When a surface In atom (bonded to 5 O, and to N of the adsorbate; 1.3 Å below the adsorbate-free surface's top heavy atom) beside the adsorbed product of the step O-H* + SiH2(NEt2)2 → O-SiH2(NEt2)* + HNEt2 on In<sub>2</sub>O<sub>3</sub>(111) (bixbyite, hydroxylated, bridging OH: 3.4 nm⁻²) (at a coverage of 0.56/nm²) is calculated with r2SCAN+rVV10 (remark: the product may have lower forms), the smallest bond length d(In–O) is 2.12 angstrom, the longest In–O bond is 2.31 angstrom and the substrate–adsorbate bond distance d(In–N) is 2.47 angstrom.